Calculated properties

O hopping along Si²⁺-NH(for O)-Si⁴⁺ at a Si(001)/SiO2 interface, model B (across 20: Si-O-Si 149°) with charge +1 by PET-MAD (a learned potential) => formation energy referenced to the atom in crystalline Si and the host in the same charge state 3.35 eV, migration energy 0.807 eV
Si hopping along O-Si⁴⁺-NH(for O) at a rough Si(001)/SiO2 interface (around 32: Si-O-Si 163° and 128°) at +3.9% strain with charge +2 by PET-MAD (a learned potential) => formation energy referenced to the atom in crystalline Si and the host in the same charge state 3.63 eV, energy difference for the hop (final minus initial) -1.15 eV
B hopping along Si⁰-Ge(for Si³⁺)-O at a Si(110)/SiO2 interface, model E (entry 2: Si-Si 2.30 Å, Si-O-Si 121°) with charge +1 by PET-MAD (a learned potential) => formation energy referenced to the atom in crystalline Si and the host in the same charge state 1.94 eV, energy difference for the hop (final minus initial) 0.402 eV
B migration in the +1 charge state along the O–Si⁴⁺–O path at a thick, rough Si(001)/SiO₂ interface (model C, around site 34, Si–O–Si angles 150° and 149°) by HSE => formation energy referenced to the atom in crystalline Si and the host in the same charge state 2.35 eV, energy difference for the hop (final minus initial) -1.63 eV, migration energy 1.77 eV
As making the Si(0)-Si(+3)-O diffusion jump at the (111)-oriented Si/SiO₂ boundary strained by -8.5% (total charge -1, structural model A, entry no. 13: 2.34 Å Si-Si bond, 133° Si-O-Si angle) by r2SCAN (CP2K, on a learned potential's structure, spin orbit: False) => formation energy referenced to the atom in crystalline Si and the host in the same charge state 1.31 eV, energy difference for the hop (final minus initial) 4.73 eV
Li migration in the +1 charge state along the Si⁰-Si²⁺-O path at the Si(001)/SiO₂ interface under +1.0% strain (model B, entry 33, Si-Si bond length 2.37 Å, Si-O-Si bond angle 143°) by HSE => formation energy referenced to the atom in crystalline Si and the host in the same charge state -1.26 eV, energy difference for the hop (final minus initial) -1.64 eV, migration energy 0 eV
Cs migration in charge state +1 along Si³⁺-O-Si⁴⁺ at the Si(111)/SiO₂ interface under -2.4% strain (model A, across site 22, Si-O-Si angle 141°) by PET-MAD (a learned potential) => formation energy referenced to the atom in crystalline Si and the host in the same charge state -5.87 eV, migration energy 0.663 eV
H hopping along O-Si⁴⁺-O at a thick Si(001)/SiO2 interface, model D (around 16: Si-O-Si 131° and 139°) with charge +1 by HSE06 (CP2K, on relaxed structures) => formation energy referenced to the atom in crystalline Si and the host in the same charge state -1.67 eV, energy difference for the hop (final minus initial) 0.433 eV